Simulation summary

According to DFT-HSE06, HgIn4As4S (space group R3m, rhombohedral) has a calculated bandgap energy of 0.33 eV. According to PET-OMat-S (machine-learned potential), Zr3NbCN2 (space group Imm2, orthorhombic) has an average volume per atom of 13.8 Å^3/atom. According to r²SCAN+rVV10, NiGeO3 (space group R32) (R32 order with 75% unlike pairs) has a calculated bandgap energy of 2.01 eV. At the DFT-r2SCAN level, CoSi (space group C2/m, monoclinic) shows a density of states within about 0.2 eV of the Fermi energy of 0.455 states/eV per atom. According to optB86b-vdW, Cu2Ag (space group P63/mmc) (remark: doubtful: it includes the strain energy of another functional's geometry) has a formation energy of 0.18 eV atom⁻¹. At the DFT-PBEsol level, In2Hf2O7 (space group C2/m, monoclinic) shows an effective mass of electrons of 0.46 m₀. According to DSH, NaCuCdS2 (space group P3m1, trigonal) (under 3 GPa pressure) has a calculated Eg (direct) of 2.086 eV. At the DFT-r2SCAN level, Ba2Zn3 (space group R-3m, rhombohedral) shows a D_calc of 4.685 g/cm^3, a mean distance to the closest neighbouring atom of 3.169 Å, a cell length a of 4.727 Å, a c lattice constant of 25.87 Å and a Zn-site bond distance averaged over the first neighbor shell of 3.114 Å. According to DFT-PBEsol, BaKNiF6 (space group P312, trigonal) has a magnetic moment of 0.11 Bohr magnetons per atom. At the DFT (LDA) level, Co2AuCu2In (space group P3m1) shows a magnetic moment of 0.33 Bohr magnetons per atom. At the DFT-r2SCAN level, Ba4Ge3O10 (space group I4/mmm, tetragonal) shows a calculated Eg (direct) of 1.274 eV. At the optB88-vdW level, HfZrSn2S8 (space group P2/m, monoclinic) (sheared by +2.25% between the [100] and [010] axes) (remark: doubtful: the gap is so narrow that the bands may be crossed or inverted) shows a calculated bandgap energy of 0.12 eV.